Computed values

1. BiSb3SeTe5 (space group Cm): rev-vdW-DF2 (remark: doubtful: it relaxed to a cell whose proportions differ from the given one's by over 8%) energy of formation -0.18 eV per atom
2. monoclinic Pd₂TeSe₃ (space group P2₁), +1% [001] uniaxial strain, lateral dimensions fixed: PBEsol density of states within about 0.4 eV of the Fermi level 0.564 states/eV per atom, energy relative to the unstrained cell 0.633 meV/atom, uniaxial stress, positive in tension 0.999 GPa